First-principles data

According to HSE06, hexagonal ScIr$_{3}$B$_{2}$ in P6/mmm (remark: doubtful: the cell's symmetry or starting geometry may have kept it from a lower structure) has a density of states within about 0.4 eV of the Fermi energy of 0.176 states/eV per atom.
At the HSE12 level, the neutral S self-interstitial (S$_{i}$) in orthorhombic TaNbMo$_{2}$S$_{8}$ in Pmm2 (simulation box of 24 atoms) shows a density of states within about 0.4 eV of the Fermi energy of 0.099 states/eV per atom.
According to HSE06, a neutral As-on-P antisite (site 2 of 2) in La6As2P3S in C2/m (36-atom cell) has a density of states within about 0.4 eV of the Fermi energy of 0.184 states/eV per atom.
At the rVV10 level, tetragonal HfNi$_{2}$Si$_{2}$ in I4/mmm shows a density of states within about 0.4 eV of the Fermi energy of 0.553 states/eV per atom.
At the AM05 level, monoclinic HfTi$_{2}$N$_{3}$ in C2/m shows a density of states within about 0.4 eV of the Fermi energy of 0.394 states/eV per atom.
At the HSE06 level, neutral interstitial B (B$_{i}$) in monoclinic Sr$_{2}$Pd$_{2}$Zn$_{3}$ in C2/m (simulation box of 28 atoms) shows a density of states within about 0.4 eV of the Fermi energy of 0.355 states/eV per atom.
At the r2SCAN level, trigonal Zr$_{3}$IrGa$_{5}$ in P31m shows a density of states within about 0.4 eV of the Fermi energy of 0.404 states/eV per atom.
According to OFR2, orthorhombic LaCoIr in Imma has a density of states within about 0.4 eV of the Fermi energy of 1.156 states/eV per atom.